We ran transition-state theory on r2SCAN+rVV10 on the reaction O-H* + HfCp(OMe)3 → O-Hf(OMe)3* + CpH (HfCp(OMe)3 = (cyclopentadienyl)trimethoxohafnium) on methylated amorphous SiO2 with 2.8 × 10¹⁴ Si-CH3/cm² and 1.4 × 10¹⁴ OH/cm² (SiOCH model) (A = 1.45 nm², P = 10 Pa) (remark: this method missed its lab check on sticking probabilities; one patch of a glass that a learned potential made; the slab may have a lower form; with estimated vibrations) and found that its log10 of the net rate per site in s⁻¹, ignoring competing reactions (150 °C) is -2.9, its log10 of the net rate per site in s⁻¹, ignoring competing reactions (250 °C) is -3.2, its log10 of the net rate per site in s⁻¹, ignoring competing reactions (350 °C) is -3.4 and its log10 of the net rate per site in s⁻¹, ignoring competing reactions (450 °C) is -3.6.
We ran transition-state theory on r2SCAN+rVV10 on the reaction Hacac → acac* + H* (by O-H scission; Hacac = acetylacetone (enol)) on hydroxylated monoclinic ZrO2(-111), with 4.5 bridging OH per nm² (1.33 nm² cell, gas at 10 Pa) (remark: this method missed its lab check on sticking probabilities; a lower path may exist; the product can fall back, so it assumes a further step that takes 1 s) and found that its log10 of the net rate per site in s⁻¹, ignoring competing reactions (150 °C) is 4.3, its log10 of the net rate per site in s⁻¹, ignoring competing reactions (250 °C) is 1.5, its log10 of the net rate per site in s⁻¹, ignoring competing reactions (350 °C) is -1.0 and its log10 of the net rate per site in s⁻¹, ignoring competing reactions (450 °C) is -2.8.
When the reaction Hf(NMe2)4 → C8H23HfN4* + H* (by C-H scission; Hf(NMe2)4 = tetrakis(dimethylamido)hafnium) at a full inhibitor layer of trimethoxy(phenyl)silane (bound by SiPh(OMe)3 → SiC9H13O3* + ½ H2; 1.3 per nm²) on bare W(110) (1.48 nm² cell, gas at 10 Pa) is calculated with transition-state theory on r2SCAN+rVV10 (remark: not checked against measurements; assumes that the H is carried off; other bonds change too; with estimated vibrations), the log10 of the net rate per site in s⁻¹, ignoring competing reactions (150 °C) is -1.9, the log10 of the net rate per site in s⁻¹, ignoring competing reactions (250 °C) is -2.8 and the log10 of the net rate per site in s⁻¹, ignoring competing reactions (350 °C) is -3.4.
When the reaction Ru(tmm)(CO)3 → C7H5O3Ru* + H* (by C-H scission; Ru(tmm)(CO)3 = tricarbonyl(trimethylenemethane)ruthenium) at a full inhibitor layer of 1,2,4-triazole (bound by triazole → C2H3N3*; 3.8 per nm²) on Ru (0001), bare (A = 1.57 nm², P = 10 Pa) is calculated with transition-state theory on optB88-vdW//r2SCAN+rVV10 (remark: not checked against measurements; assumes that the H is carried off; with estimated vibrations), the log10 of the net rate per site in s⁻¹, ignoring competing reactions (150 °C) is -8.3, the log10 of the net rate per site in s⁻¹, ignoring competing reactions (250 °C) is -6.9 and the log10 of the net rate per site in s⁻¹, ignoring competing reactions (350 °C) is -6.0.
When the reaction N-H* + HfCl4 → N-HfCl3* + HCl at a full inhibitor layer of acetylacetone (enol) (bound by Hacac + NH2* → C5H7O2* + NH3; 3.4 per nm²) on a-Si3N4 slab terminated by NH2 (4.3 nm⁻²) and NH (4.3 nm⁻²) (A = 1.16 nm², P = 10 Pa) is calculated with transition-state theory on ωB97M-V//r2SCAN+rVV10 (remark: not checked against measurements; an unconfirmed saddle; its edge-sharing tetrahedra may be unusually reactive; one patch of a glass that a learned potential made; the slab has a lower form; with estimated vibrations), the log10 of the net rate per site in s⁻¹, ignoring competing reactions (150 °C) is -20.5, the log10 of the net rate per site in s⁻¹, ignoring competing reactions (250 °C) is -15.0 and the log10 of the net rate per site in s⁻¹, ignoring competing reactions (350 °C) is -12.8.
When the reaction PCl3 → PCl2* + Cl* on amorphous Al2O3 surface bearing 7.2 OH groups per nm² (A = 1.11 nm², P = 10 Pa) is calculated with transition-state theory on r2SCAN+rVV10 (remark: this method missed its lab check on sticking probabilities; a lower path may exist; includes a surface proton's move; one patch of a glass that a learned potential made; other bonds change too; the product can fall back, so it assumes a further step that takes 1 s; the slab has a lower form; with estimated vibrations), the log10 of the net rate per site in s⁻¹, ignoring competing reactions (150 °C) is -6.0, the log10 of the net rate per site in s⁻¹, ignoring competing reactions (250 °C) is -5.1, the log10 of the net rate per site in s⁻¹, ignoring competing reactions (350 °C) is -4.8 and the log10 of the net rate per site in s⁻¹, ignoring competing reactions (450 °C) is -5.8.
When the reaction O-H* + HfCp(NMe2)3 → O-Hf(C5H5)(NMe2)2* + HNMe2 (HfCp(NMe2)3 = (cyclopentadienyl)tris(dimethylamido)hafnium) at a full inhibitor layer of ethanethiol (bound by EtSH + OH* → C2H5S* + H2O; 3.3 per nm²), less one molecule per cell, on amorphous HfO2 surface bearing 6.7 OH groups per nm² (A = 1.19 nm², P = 10 Pa) is calculated with transition-state theory on r2SCAN+rVV10 (remark: not checked against measurements; a lower path may exist; a spectator ligand has slipped on or left its metal; one patch of a glass that a learned potential made; with estimated vibrations), the log10 of the net rate per site in s⁻¹, ignoring competing reactions (150 °C) is -9.5, the log10 of the net rate per site in s⁻¹, ignoring competing reactions (250 °C) is -9.0 and the log10 of the net rate per site in s⁻¹, ignoring competing reactions (350 °C) is -8.7.
We ran transition-state theory on optB88-vdW//r2SCAN+rVV10 on the reaction MoO2Cl2 → MoO2Cl* + Cl* at a full inhibitor layer of trimethoxy(propyl)silane (bound by Si(nPr)(OMe)3 → SiC5H13O2* + CH2O* + ½ H2; 2.0 per nm²), less one molecule per cell, on Mo (110), bare (A = 1.54 nm², P = 10 Pa) (remark: not checked against measurements; an unconfirmed saddle; the product can fall back, so it assumes a further step that takes 1 s; with estimated vibrations) and found that its log10 of the net rate per site in s⁻¹, ignoring competing reactions (250 °C) is 1.4, its log10 of the net rate per site in s⁻¹, ignoring competing reactions (400 °C) is 1.1 and its log10 of the net rate per site in s⁻¹, ignoring competing reactions (550 °C) is 0.9.
We ran transition-state theory on rev-vdW-DF2//r2SCAN+rVV10 on the reaction MoCl5 → MoCl4(NH)* + Cl* (in which its Mo-Cl bond parts, with what it took from the surface in brackets) on AlN(0001) slab in which three of every four top aluminum atoms carry NH2 and the fourth carries NH3 (A = 1.00 nm², P = 10 Pa) (remark: this method missed its lab check on sticking probabilities; includes a surface proton's move; other bonds change too; the polar slab has an unscreened field; with estimated vibrations) and found that its log10 of the net rate per site in s⁻¹, ignoring competing reactions (150 °C) is -6.5, its log10 of the net rate per site in s⁻¹, ignoring competing reactions (250 °C) is -5.7, its log10 of the net rate per site in s⁻¹, ignoring competing reactions (350 °C) is -5.1 and its log10 of the net rate per site in s⁻¹, ignoring competing reactions (450 °C) is -4.6.
When the reaction Ru(dmbd)(CO)3 → Ru(dmbd)(CO)2* + CO* (Ru(dmbd)(CO)3 = tricarbonyl(2,3-dimethylbutadiene)ruthenium) at a full inhibitor layer of acetic acid (bound by AcOH → C2H3O2* + ½ H2; 6.7 per nm²) on Cu (111), bare (A = 1.48 nm², P = 10 Pa) is calculated with transition-state theory on rev-vdW-DF2//r2SCAN+rVV10 (remark: not checked against measurements; a higher saddle may lie on the way; a product has no bond to the surface, and might desorb; a surface atom is drawn up, over an unknown barrier; from a constrained structure, not a true saddle; the product can fall back, so it assumes a further step that takes 1 s; with estimated vibrations), the log10 of the net rate per site in s⁻¹, ignoring competing reactions (150 °C) is -37.8, the log10 of the net rate per site in s⁻¹, ignoring competing reactions (250 °C) is -33.7 and the log10 of the net rate per site in s⁻¹, ignoring competing reactions (350 °C) is -30.9.
When the reaction O-H* + RuCpEt(CO)2 → O-Ru(C5H5)(CO)2* + C2H6 (RuCpEt(CO)2 = dicarbonyl(cyclopentadienyl)(ethyl)ruthenium) on amorphous Ta2O5 surface bearing 4.7 OH groups per nm² (A = 1.27 nm², P = 10 Pa) is calculated with transition-state theory on rev-vdW-DF2//r2SCAN+rVV10 (remark: this method missed its lab check on sticking probabilities; one patch of a glass that a learned potential made; the slab has a lower form), the log10 of the net rate per site in s⁻¹, ignoring competing reactions (150 °C) is -2.4, the log10 of the net rate per site in s⁻¹, ignoring competing reactions (250 °C) is -2.3, the log10 of the net rate per site in s⁻¹, ignoring competing reactions (350 °C) is -2.2 and the log10 of the net rate per site in s⁻¹, ignoring competing reactions (450 °C) is -2.1.
When the reaction Mo(PhEt)2 → Mo(PhEt)* + PhEt* (Mo(PhEt)2 = bis(ethylbenzene)molybdenum) at a full inhibitor layer of acetic acid (bound by AcOH → C2H3O2* + ½ H2; 5.6 per nm²) on clean (100) surface of TiN (A = 1.78 nm², P = 10 Pa) is calculated with transition-state theory on r2SCAN+rVV10 (remark: not checked against measurements; from a constrained structure, not a true saddle; its electronic state is in doubt; the final products' energy is unknown; with estimated vibrations), the log10 of the net rate per site in s⁻¹, ignoring competing reactions (150 °C) is -77.5, the log10 of the net rate per site in s⁻¹, ignoring competing reactions (250 °C) is -63.0 and the log10 of the net rate per site in s⁻¹, ignoring competing reactions (350 °C) is -53.2.
When the reaction [C2H3O2]* + Ru(tmm)(CO)3 → [C2H3O2]Ru(tmm)(CO)2* + CO (Ru(tmm)(CO)3 = tricarbonyl(trimethylenemethane)ruthenium) at a full inhibitor layer of acetic acid (bound by AcOH + OH* → C2H3O2* + H2O; 3.8 per nm²) on model Ru native oxide: disordered RuO2 overlayer on Ru(0001), 3.8 OH per nm² (A = 1.57 nm², P = 10 Pa) is calculated with transition-state theory on optB88-vdW//r2SCAN+rVV10 (remark: not checked against measurements; an unconfirmed saddle; its electronic state is in doubt; one patch of a glass that a learned potential made; with estimated vibrations), the log10 of the net rate per site in s⁻¹, ignoring competing reactions (150 °C) is -13.0, the log10 of the net rate per site in s⁻¹, ignoring competing reactions (250 °C) is -10.8 and the log10 of the net rate per site in s⁻¹, ignoring competing reactions (350 °C) is -9.2.